First-principles data

With PBE+D3(BJ), we obtain for Pt2SeSTe2 (space group P3m1) ((2,2) superlattice) an average volume per atom of 21.0 Å³ per atom.
With PET-OMAD-S (machine-learned potential), we obtain for InGaAl4P2As4 (space group Pmm2) ((2,2) superlattice) an average volume per atom of 22.8 Å³ per atom.
With MACE-MPA-0 (machine-learned potential), we obtain for PdAuSn4Bi4 (space group P2221) ((2,2) superlattice) an average volume per atom of 27.6 Å³ per atom.
With DFT (PBEsol), we obtain for Zr2Ti2NbWN6 (space group P3m1) ((1,1) superlattice) an average volume per atom of 10.4 Å³ per atom.
Calculations on Sn2Pb2Se2TeS (space group P4/mmm) ((1,1) superlattice) with SevenNet-l3i5 (machine-learned potential) yield an average volume per atom of 29.6 Å³ per atom.
With PET-OMat-S (machine-learned potential), we obtain for Nb2AlC MAX phase an average volume per atom of 14.8 Å³ per atom.
With DFT (PBEsol), we obtain for Cd4TeSSe2 (space group P3m1) (2 + 2 superlattice) an average volume per atom of 28.8 Å³ per atom.
With DFT (PBE), we obtain for HfZrCoP (space group Pm) ((1,1) superlattice) an average volume per atom of 16.4 Å³ per atom.